We ran PET-OMAD-S (machine-learned potential) on Co3NiSi8 [R-3m, No. 166] (pressurized to 5 GPa) and found that its volume per atom is 12.3 A^3/atom.
When InAl3P4 [R3m, No. 160] is calculated with DFT-LDA, the computed Eg (direct) is 1.699 eV.
We ran GGA-PBE on MnSe [R-3m] and found that its computed Eg is 0.60 eV. In the lab, MnSe (NaCl type, Fm-3m) shows a band gap of 2.5 eV.
We ran rev-vdW-DF2 on Ge2SbS2I3 [Cmcm, No. 63] (pressurized to 1 GPa) and found that its effective mass of electrons is 0.21 m_0.
We ran GGA-PBEsol on PtNiS2 [Pmmm, No. 47] ((001) biaxial strain, ε = -3%) and found that its DOS within ~0.2 eV of EF is 0.221 states/eV per atom, its E(ε) − E(0) is 15.29 meV atom⁻¹ and its avg. in-plane stress (+ = tension) is -4.784 GPa.
When Ta2WCN2 [Pm] (+1.2% uniaxial strain along [001]) is calculated with PET-OMat-S (machine-learned potential), the volume per atom is 11.5 A^3/atom.
When In2AsSb [Cm, No. 8] is calculated with GGA-PBEsol, the DOS within ~0.2 eV of EF is 0.415 states/eV per atom.
When MgZnSi2O6 [Cm, No. 8] (uniaxial [010] strain of +1%) is calculated with rigid-ion Morse (force field), the volume per atom is 10.1 A^3/atom.
We ran GGA-PBEsol on Cu2InGaO4 [P-3m1, No. 164] (ε_biax = +2.4% in the (10-10) plane, all other strains zero) (remark: doubtful: it includes the strain energy of another functional's geometry) and found that its E(ε) − E(0) is 32.96 meV atom⁻¹.
When Rb2AgAsO4 [P2_1/m, No. 11] is calculated with GGA-PBEsol, the volume per atom is 17.6 A^3/atom.
When Pb2CuWO6 [I4/m, No. 87] (uniaxial [001] strain of +1%) is calculated with GGA-PBEsol, the unit-cell edge length a is 5.320 angstrom, the unit-cell edge length c is 8.964 angstrom, the volumetric mass density is 9.919 g cm⁻³, the mean nearest-neighbour distance is 2.079 angstrom, the shortest Cu–neighbor distance in the first coordination shell is 1.939 angstrom and the maximum distance from Cu to its first-shell neighbors is 1.939 angstrom.
We ran mBJ on Mg3ZnTe4 [Cmmm, No. 65] (uniaxial [001] strain of +1.5%) and found that its computed Eg (direct) is 0.868 eV.